Calculations on nitrogen substituting for oxygen paired with nitrogen substituting for oxygen in B4 ZnO (charge +1, spin 1/2, about C1 symmetry, nucleus: Zn with 2 O at 1.98 to 2.00 Å, 1 N at 2.10 Å and 1 Zn at 2.57 Å, 2.81 Å from the atom with the most spin) with HSE06 (remark: this charge is never the stable one; the isotropic part lacks core polarization) yield a ⁶⁷Zn isotropic hyperfine interaction A_iso of 10.9 MHz and an axial hyperfine parameter b(⁶⁷Zn) (where A∥ = a + 2b) of 4.70 MHz.